Crystal; Space group; System; Theory; Result
PtInAl; Pnma, No. 62; -; r2SCAN; "electric field gradient V_zz at In 3.91 ×10²¹ V/m²; In quadrupolar asymmetry parameter η_Q 0.78; In NQCC (absolute value) 73.0 MHz; highest NQR transition frequency for In 11.5 MHz; electric field gradient V_zz at Al -0.51 ×10²¹ V/m²; Al quadrupolar asymmetry parameter η_Q 0.97"
Ba2FeN2; C2/m, No. 12; -; r2SCAN; "DOS effective mass m_d* of the conduction band 0.68 m_0; effective density of states in the conduction band at 300 K 1.4e+19 per cm³; energy difference from the first conduction band to the next with the same spin 1.08 eV; effective mass of holes 1.5 m_0; effective hole mass for density of states calculations 2.4 m_0; effective density of states at the valence band edge at 300 K 9.6e+19 per cm³"
Sc3RuPd2Ga3; P-62m, No. 189; ruthenium-99 Mössbauer spectra; r2SCAN; "Ru IS vs. Ru metal -0.37 mm/s; quadrupole coupling eQV_zz at the Ru site 0.77 mm/s; electric field gradient V_zz at Ru 9.95 ×10²¹ V/m²; Ru quadrupolar asymmetry parameter η_Q 0.00"
ScRu2IrC; P4/mmm, No. 123; -; r2SCAN; "G-modulus 158 GPa; elastic modulus 395 GPa; Poisson's ratio ν 0.25; mass density 11.2 g/cm³; incompressibility K 263 GPa; A^U 0.16"